Calculated properties

single Bi adatom on bare C54-TiSi2(001), any adsorbate–surface reaction included by DFT (PBEsol) (remark: the same calculation in r2SCAN+rVV10 missed its lab check; it reacts with the surface, and a lower structure may well be missing; the thin slab distorts; the surface is metastable, as it has a lower form) → energy gain on adsorption of an isolated atom, E(slab) + E(free atom) − E(adatom/slab) 3.94 eV